First-principles data

When a ferroelectric o-phase (Pca21) ZrO2 (001) layer between two grounded Zr (0001) contacts (8 cation layers, hexagonal close-packed Zr strained into lattice match with the film, sharp-interface monodomain model, P relative to Fm-3m fluorite) is calculated with LDA on r2SCAN+rVV10 geometries (remark: the same calculation in r2SCAN+rVV10 missed its lab check; the electrode is strained by up to 6.2%; an electrode reconstructed; includes any change in the interface's bonding), the change in electron Schottky barrier height on polarization reversal (P away from minus toward the electrode) is 0.13 eV.
We ran r2SCAN+rVV10 on a shorted capacitor of wurtzite Al0.86Sc0.14N (0001) between Nb-ended NbN(111) electrodes (8 cation planes thick, ordered alloy with zigzag chains of the rarer cation, rock-salt NbN strained to fit the film, abrupt single-domain model) (remark: this method missed its lab check; includes any change in the interface's bonding) and found that its change in electron Schottky barrier height on polarization reversal (P away from minus toward the electrode) is -1.04 eV and its effective screening length is -0.035 Å.
When a ferroelectric o-phase (Pca21) ZrO2 (001) layer between two grounded W (110) contacts (8 cation planes thick, bcc W strained to fit the film, abrupt single-domain model, polarization counted from cubic fluorite, with 1/2 O added and 1/2 H added for each outermost cation at its top interface, at the top electrode) is calculated with LDA on r2SCAN+rVV10 geometries (remark: the same calculation in r2SCAN+rVV10 missed its lab check; includes any change in the interface's bonding), the change in electron Schottky barrier height on polarization reversal (P away from minus toward the electrode) is 0.06 eV.
When a shorted capacitor of wurtzite Al0.67Sc0.33N (0001) between Ti-ended TiN(111) electrodes (8 cation planes thick, ordered alloy with zigzag chains of the rarer cation, rock-salt TiN strained to fit the film, abrupt single-domain model, with Mo in place of the metal of the electrode's first plane at its top interface, at the bottom electrode) is calculated with r2SCAN+rVV10 (remark: this method missed its lab check; the electrode is strained by up to 5.6%; an electrode reconstructed; includes any change in the interface's bonding), the change in electron Schottky barrier height on polarization reversal (P away from minus toward the electrode) is -1.03 eV and the effective screening length is -0.040 Å.
When a ferroelectric o-phase (Pca21) Hf0.5Zr0.5O2 (111) layer between two grounded Ru (0001) contacts (6 cation planes thick, ordered alloy, hcp Ru strained to fit the film, abrupt single-domain model, polarization counted from cubic fluorite, with W in place of the metal of the electrode's first plane at its top interface, at the top electrode) is calculated with PBEsol with a finer k-mesh on r2SCAN+rVV10 geometries (remark: the same calculation in r2SCAN+rVV10 missed its lab check; includes any change in the interface's bonding), the change in electron Schottky barrier height on polarization reversal (P away from minus toward the electrode) is 0.26 eV.
We ran RPBE on r2SCAN+rVV10 geometries on a zero-bias junction of FE HfO2(001) (Pca2_1) with N-terminated TaN(111) on both sides (d = 8 cation planes, B1-phase TaN strained to be commensurate with the film, one domain, abrupt junctions, P referred to the cubic fluorite parent phase) (remark: the same calculation in r2SCAN+rVV10 missed its lab check; an electrode reconstructed; includes any change in the interface's bonding) and found that its change in electron Schottky barrier height on polarization reversal (P away from minus toward the electrode) is -1.97 eV.
When (0001)-oriented wurtzite-type Al0.75Y0.25N between Zr-terminated ZrB2(0001) electrodes at zero bias (8-cation-layer monodomain film, minority cations ordered in zigzag chains, sharp interfaces, AlB2-structure ZrB2 electrodes strained to the film lattice) is calculated with spin-polarized r2SCAN+rVV10 on geometries relaxed without spin (remark: the same calculation in r2SCAN+rVV10 missed its lab check; the electrode is strained by up to 5.6%; carriers spilled into the film in r2SCAN+rVV10, so barriers and fields reflect a pinned band edge, not the interface; includes any change in the interface's bonding), the change in electron Schottky barrier height on polarization reversal (P away from minus toward the electrode) is -2.23 eV.
When a metal-ferroelectric-metal stack of (001)-oriented Pca2_1 Hf0.5Zr0.5O2 and Si-terminated CoSi2(001) at zero bias (8 cation planes thick, ordered alloy, fluorite-type CoSi2 strained to fit the film, abrupt single-domain model, polarization counted from cubic fluorite, with 1/2 O removed and 1/2 N added for each outermost cation at its top interface, at the top electrode) is calculated with PBEsol with a finer k-mesh on r2SCAN+rVV10 geometries (remark: the same calculation in r2SCAN+rVV10 missed its lab check; the electrode is strained by up to 5.1%; includes any change in the interface's bonding), the change in electron Schottky barrier height on polarization reversal (P away from minus toward the electrode) is -0.54 eV.
We ran r2SCAN+rVV10 on a zero-bias junction of FE Hf0.5Zr0.5O2(001) (Pca2_1) with B-terminated ZrB2(0001) on both sides (thickness = 8 cation planes, ordered alloy configuration, misfit strain applied to the AlB2-type ZrB2 electrodes, abrupt interfaces and a single domain assumed, polarization w.r.t. nonpolar cubic fluorite) (remark: this method missed its lab check; includes any change in the interface's bonding) and found that its change in electron Schottky barrier height on polarization reversal (P away from minus toward the electrode) is -0.80 eV and its effective screening length is -0.054 Å.
When t-PbZr0.5Ti0.5O3(001) (space group P4mm) between TiC(001) electrodes in short circuit (17 cation planes thick, ending in PbO, ordered alloy, rock-salt TiC strained to fit the film, abrupt single-domain model) is calculated with PBEsol on r2SCAN+rVV10 geometries (remark: the same calculation in r2SCAN+rVV10 missed its lab check; the electrode is strained by up to 7.7%; a band edge is near the Fermi level in r2SCAN+rVV10, so carriers may spill into the film; includes any change in the interface's bonding), the change in electron Schottky barrier height on polarization reversal (P away from minus toward the electrode) is 1.31 eV.
We ran PBEsol with a finer k-mesh on r2SCAN+rVV10 geometries on a shorted capacitor of wurtzite Al0.67Sc0.33N (0001) on Al(111) and under Ru(0001) (8 cation planes thick, ordered alloy with zigzag chains of the rarer cation, fcc Al and hcp Ru strained to fit the film, abrupt single-domain model, at the bottom electrode) (remark: the same calculation in r2SCAN+rVV10 missed its lab check; an electrode reconstructed; includes any change in the interface's bonding) and found that its change in electron Schottky barrier height on polarization reversal (P away from minus toward the electrode) is 0.10 eV.
We ran LDA on r2SCAN+rVV10 geometries on a shorted capacitor of polar (Pca21) ZrO2 (001) between Ti-ended TiN(111) electrodes (8 cation planes thick, rock-salt TiN strained to fit the film, abrupt single-domain model, polarization counted from cubic fluorite) (remark: the same calculation in r2SCAN+rVV10 missed its lab check; a band edge is near the Fermi level in r2SCAN+rVV10, so carriers may spill into the film; electrons in the film probably pin an interface's barrier; includes any change in the interface's bonding) and found that its change in electron Schottky barrier height on polarization reversal (P away from minus toward the electrode) is 0.42 eV.
When a short-circuited Pt(001)/PbZr0.5Ti0.5O3(001)/Pt(001) capacitor with a tetragonal P4mm film (16 cation planes thick, ending in (Zr,Ti)O2 below and PbO above, ordered alloy, fcc Pt strained to fit the film, abrupt single-domain model, at the top electrode) is calculated with LDA on r2SCAN+rVV10 geometries (remark: the same calculation in r2SCAN+rVV10 missed its lab check; includes any change in the interface's bonding), the change in electron Schottky barrier height on polarization reversal (P away from minus toward the electrode) is 0.74 eV.
We ran spin-polarized r2SCAN+rVV10 on geometries relaxed without spin on the Pt(111)/Pca2_1-Hf0.5Zr0.5O2(111)/Pt(111) junction in short circuit (6 cation planes thick, ordered alloy, fcc Pt strained to fit the film, abrupt single-domain model, polarization counted from cubic fluorite, with W in place of all the outermost cations and 1 O added for each outermost cation at its top interface, at the bottom electrode) (remark: the same calculation in r2SCAN+rVV10 missed its lab check; an electrode reconstructed; sensitive to spin; includes any change in the interface's bonding) and found that its change in electron Schottky barrier height on polarization reversal (P away from minus toward the electrode) is -0.06 eV.
We ran PBEsol on r2SCAN+rVV10 geometries on a wurtzite Ga0.67Sc0.33N(0001) film sandwiched between two Cu(111) electrodes under short-circuit boundary conditions (8 cation monolayers, chemically ordered with zigzag rows of the minor cation, single-domain state, abrupt contacts to fcc Cu strained onto the film) (remark: the same calculation in r2SCAN+rVV10 missed its lab check; includes any change in the interface's bonding) and found that its change in electron Schottky barrier height on polarization reversal (P away from minus toward the electrode) is -0.01 eV.
We ran LDA on r2SCAN+rVV10 geometries on t-PbTiO3(001) (space group P4mm) between VN(001) electrodes in short circuit (16 cation planes thick, ending in TiO2 below and PbO above, rock-salt VN strained to fit the film, abrupt single-domain model, at the bottom electrode) (remark: the same calculation in r2SCAN+rVV10 missed its lab check; the electrode is strained by up to 5.3%; sensitive to spin; carriers spilled into the film in r2SCAN+rVV10, so barriers and fields reflect a pinned band edge, not the interface; electrons in the film probably pin an interface's barrier; sensitive to the k-mesh; includes any change in the interface's bonding) and found that its change in electron Schottky barrier height on polarization reversal (P away from minus toward the electrode) is 0.29 eV.
We ran PBEsol with a finer k-mesh on r2SCAN+rVV10 geometries on the Ir(111)/Pca2_1-Hf0.5Zr0.5O2(111)/Ir(111) junction in short circuit (6 cation planes thick, ordered alloy, fcc Ir strained to fit the film, abrupt single-domain model, polarization counted from cubic fluorite, with 1/2 F added for each outermost cation at its top interface, at the top electrode) (remark: the same calculation in r2SCAN+rVV10 missed its lab check; includes any change in the interface's bonding) and found that its change in electron Schottky barrier height on polarization reversal (P away from minus toward the electrode) is -0.11 eV.
When a wurtzite Ga0.67Sc0.33N(0001) film sandwiched between two W(110) electrodes under short-circuit boundary conditions (8 cation planes thick, ordered alloy with zigzag chains of the minority cation, bcc W strained to the film, single domain) is calculated with r2SCAN+rVV10 (remark: this method missed its lab check; an interface reacted; includes any change in the interface's bonding), the change in electron Schottky barrier height on polarization reversal (P away from minus toward the electrode) is -0.68 eV and the effective screening length is -0.025 Å.
When a shorted capacitor of polar (Pca21) Hf0.5Zr0.5O2 (001) between N-ended TiN(111) electrodes (8 cation planes thick, ordered alloy, rock-salt TiN strained to fit the film, abrupt single-domain model, polarization counted from cubic fluorite, with 1/2 O added and 1/2 H added for each outermost cation at its top interface, at the bottom electrode) is calculated with PBEsol with a finer k-mesh on r2SCAN+rVV10 geometries (remark: the same calculation in r2SCAN+rVV10 missed its lab check; an electrode reconstructed; includes any change in the interface's bonding), the change in electron Schottky barrier height on polarization reversal (P away from minus toward the electrode) is -2.07 eV.
When a ferroelectric o-phase (Pca21) Hf0.5Zr0.5O2 (001) layer between two grounded Mo (110) contacts (8 cation planes thick, ordered alloy, bcc Mo strained to fit the film, abrupt single-domain model, polarization counted from cubic fluorite, with 1/2 N added for each outermost cation at its top interface, at the top electrode) is calculated with PBEsol with a finer k-mesh on r2SCAN+rVV10 geometries (remark: the same calculation in r2SCAN+rVV10 missed its lab check; includes any change in the interface's bonding), the change in electron Schottky barrier height on polarization reversal (P away from minus toward the electrode) is -0.29 eV.
We ran PBEsol on r2SCAN+rVV10 geometries on a wurtzite ZnO(0001) film sandwiched between two Mo(110) electrodes under short-circuit boundary conditions (8 cation planes, bcc Mo electrodes pseudomorphically strained to the film, single domain) (remark: the same calculation in r2SCAN+rVV10 missed its lab check; an interface reacted; carriers spilled into the film in r2SCAN+rVV10, so barriers and fields reflect a pinned band edge, not the interface; includes any change in the interface's bonding) and found that its change in electron Schottky barrier height on polarization reversal (P away from minus toward the electrode) is -0.04 eV.
We ran RPBE on r2SCAN+rVV10 geometries on a ferroelectric o-phase (Pca21) ZrO2 (111) layer between two grounded Ru (0001) contacts (6 cation planes thick, hcp Ru strained to fit the film, abrupt single-domain model, polarization counted from cubic fluorite, with 1/2 N added for each outermost cation at its top interface, at the bottom electrode) (remark: the same calculation in r2SCAN+rVV10 missed its lab check; includes any change in the interface's bonding) and found that its change in electron Schottky barrier height on polarization reversal (P away from minus toward the electrode) is -0.17 eV.
We ran PBEsol on r2SCAN+rVV10 geometries on a short-circuited RuAl(110)/Hf0.5Zr0.5O2(001)/RuAl(110) capacitor with a ferroelectric Pca2_1 film (8 cation planes thick, ordered alloy, CsCl-type RuAl strained to fit the film, abrupt single-domain model, polarization counted from cubic fluorite, with 1/2 O removed and 1/2 N added for each outermost cation at its top interface, at the bottom electrode) (remark: the same calculation in r2SCAN+rVV10 missed its lab check; includes any change in the interface's bonding) and found that its change in electron Schottky barrier height on polarization reversal (P away from minus toward the electrode) is -0.04 eV.
When a wurtzite Ga0.67Sc0.33N(0001) film sandwiched between two Rh(111) electrodes under short-circuit boundary conditions (8 cation monolayers, chemically ordered with zigzag rows of the minor cation, single-domain state, abrupt contacts to fcc Rh strained onto the film) is calculated with PBEsol with a finer k-mesh on r2SCAN+rVV10 geometries (remark: the same calculation in r2SCAN+rVV10 missed its lab check; includes any change in the interface's bonding), the change in electron Schottky barrier height on polarization reversal (P away from minus toward the electrode) is -0.28 eV.
When a zero-bias junction of FE HfO2(001) (Pca2_1) with N-terminated WN(0001) on both sides (MFM stack with abrupt interfaces, single-domain FE of 8 cation layers, NiAs-type WN strained to the FE lattice, P counted from nonpolar cubic fluorite) is calculated with PBEsol with a finer k-mesh on r2SCAN+rVV10 geometries (remark: the same calculation in r2SCAN+rVV10 missed its lab check; the electrode is strained by up to 6.7%; an electrode reconstructed; includes any change in the interface's bonding), the change in electron Schottky barrier height on polarization reversal (P away from minus toward the electrode) is -2.95 eV.
When a ferroelectric o-phase (Pca21) Hf0.5Zr0.5O2 (001) layer between two grounded W (110) contacts (10 cation monolayers, no alloy disorder, single-domain state, abrupt contacts to bcc W strained onto the film, P defined relative to centrosymmetric cubic fluorite) is calculated with RPBE on r2SCAN+rVV10 geometries (remark: the same calculation in r2SCAN+rVV10 missed its lab check; includes any change in the interface's bonding), the change in electron Schottky barrier height on polarization reversal (P away from minus toward the electrode) is -0.46 eV.
When a zero-bias junction of FE Hf0.5Zr0.5O2(001) (Pca2_1) with W-terminated WN(0001) on both sides (thickness = 8 cation planes, ordered alloy configuration, misfit strain applied to the NiAs-type WN electrodes, abrupt interfaces and a single domain assumed, polarization w.r.t. nonpolar cubic fluorite) is calculated with RPBE on r2SCAN+rVV10 geometries (remark: the same calculation in r2SCAN+rVV10 missed its lab check; the electrode is strained by up to 7.2%; sensitive to spin; includes any change in the interface's bonding), the change in electron Schottky barrier height on polarization reversal (P away from minus toward the electrode) is -0.16 eV.
When (0001)-oriented wurtzite-type Ga0.67Sc0.33N between B-terminated ZrB2(0001) electrodes at zero bias (8-cation-layer monodomain film, minority cations ordered in zigzag chains, sharp interfaces, AlB2-structure ZrB2 electrodes strained to the film lattice) is calculated with RPBE on r2SCAN+rVV10 geometries (remark: the same calculation in r2SCAN+rVV10 missed its lab check; includes any change in the interface's bonding), the change in electron Schottky barrier height on polarization reversal (P away from minus toward the electrode) is -0.91 eV.
We ran spin-polarized r2SCAN+rVV10 on geometries relaxed without spin on a short-circuited V(001)/PbZr0.5Ti0.5O3(001)/V(001) capacitor with a tetragonal P4mm film (16 cation planes thick, ending in (Zr,Ti)O2 below and PbO above, ordered alloy, bcc V strained to fit the film, single domain, at the top electrode) (remark: the same calculation in r2SCAN+rVV10 missed its lab check; the electrode is strained by up to 5.3%; a band edge is near the Fermi level in r2SCAN+rVV10, so carriers may spill into the film; an interface reacted; carriers spilled into the film in r2SCAN+rVV10, so barriers and fields reflect a pinned band edge, not the interface; includes any change in the interface's bonding) and found that its change in electron Schottky barrier height on polarization reversal (P away from minus toward the electrode) is 0.61 eV.
We ran PBEsol on r2SCAN+rVV10 geometries on a ferroelectric o-phase (Pca21) Hf0.5Zr0.5O2 (001) layer between two grounded Cu (111) contacts (monodomain ordered-alloy ferroelectric 8 cation layers thick, fcc Cu constrained to its in-plane lattice, abrupt interfaces, polarization with respect to Fm-3m fluorite) (remark: the same calculation in r2SCAN+rVV10 missed its lab check; includes any change in the interface's bonding) and found that its change in electron Schottky barrier height on polarization reversal (P away from minus toward the electrode) is -0.81 eV.
When a ferroelectric o-phase (Pca21) HfO2 (111) layer between two grounded Ru (0001) contacts (6 cation planes thick, hcp Ru strained to fit the film, abrupt single-domain model, polarization counted from cubic fluorite, with 1/2 F added for each outermost cation at its top interface, at the bottom electrode) is calculated with PBEsol on r2SCAN+rVV10 geometries (remark: the same calculation in r2SCAN+rVV10 missed its lab check; includes any change in the interface's bonding), the change in electron Schottky barrier height on polarization reversal (P away from minus toward the electrode) is -0.16 eV.
We ran LDA on r2SCAN+rVV10 geometries on a wurtzite Al0.67Sc0.33N(0001) film sandwiched between two Pt(111) electrodes under short-circuit boundary conditions (8 cation planes thick, ordered alloy with zigzag chains of the rarer cation, fcc Pt strained to fit the film, abrupt single-domain model, with 1 N removed and 1 O added for each outermost cation at its top interface, at the bottom electrode) (remark: the same calculation in r2SCAN+rVV10 missed its lab check; a band edge is near the Fermi level in r2SCAN+rVV10, so carriers may spill into the film; includes any change in the interface's bonding) and found that its change in electron Schottky barrier height on polarization reversal (P away from minus toward the electrode) is -0.57 eV.